Computed values

Ge (Fd$\bar{3}$m), N_i at the core of the undissociated screw dislocation, Burgers vector 1/2⟨110⟩, line along ⟨110⟩, core structure: glide set, reconstructed with a double period, one defect per 16.1 Å of line; DFT-r2SCAN; d$_{min}$(N–X) in bulk, X = any neighboring atom, charge state -1: 1.78 Å; Löwdin charge of N in the bulk, charge state -1: -0.87 e